A neutral Cr-on-Si antisite in Cr3Si in Pm-3n (32-atom cell, Si-rich) was studied in PET-OMAD-S (machine-learned potential), where its formation energy equals 2.47 eV.
A (100)-oriented surface of TlSe-type thallium indium sulfide (11.6 Å film) was studied in PET-OMAD-S (machine-learned potential), where its E_surf equals 0.18 J/m^2.
A (100)-oriented surface of InGaS₃ in C2/m (8.0 Å film) was studied in r²SCAN, where its average nearest-neighbor distance equals 2.356 angstrom, its film thickness t from the outermost nuclear positions equals 8.213 angstrom and its minimum nearest-neighbour distance equals 2.237 angstrom.
Within PBE, a neutral Te vacancy (V_Te) (next to 2 Mg and 2 Zn) in MgCdZn₂Te₄ in P4̄m2 (32-atom cell) is found to have a mean outward displacement of first-shell atoms from the defect site of -0.229 angstrom and a displacement d_max of the most displaced host atom of 1.191 angstrom.
A (010)-oriented surface of Sr2PbO4-type dicadmium stannate (5.0 Å film) was studied in PBEsol, where its calculated energy gap equals 0.95 eV.
Within SCAN, In₂Ga₂MgCdO₈ in Cm (remark: doubtful: it includes the strain energy of another functional's geometry) is found to have a formation energy from the elements of -2.01 eV atom⁻¹.
Sc replacing Ti (Sc_Ti) in Hf₂TiSe₆ in P3̄m1 (1 in 4) was studied in PBE+D3(BJ), where its density of states within about 0.4 eV of the Fermi energy equals 0.164 states/eV per atom.
A (001) film of HfPdSi (about 11 Å thick, with Ni for the outermost Si) was studied in PBEsol, where its density of states within about 0.2 eV of the Fermi energy equals 0.688 states/eV per atom.
TaWSSe₃ in P3m1 was studied in MS2 (remark: doubtful), where its density of states within about 0.4 eV of the Fermi energy equals 0.350 states/eV per atom.
P replacing As (P_As) (8-fold site) in Hf₂SiAs₃ in P4̄m2 (1 in 12) was studied in rev-vdW-DF2, where its density of states within about 0.4 eV of the Fermi energy equals 0.295 states/eV per atom.
Within HSE06@PBE, Sn replacing Zr (Sn_Zr) (site 1 of 3) in zirconium(IV) carbide in P6₃mc (1 in 18) is found to have a calculated largest energy gap near the Fermi level of 1.355 eV and a calculated HOMO-LUMO energy gap ΔE_HL of 1.355 eV.
Within PBE, a neutral O vacancy (next to 6 Mg) in Mg2ZnO3 in P-3m1 (under +1.2% of biaxial strain in the (0001) plane ({111} on the underlying cubic axes), 24-atom cell, from the pure elements) is found to have a formation energy of 6.64 eV.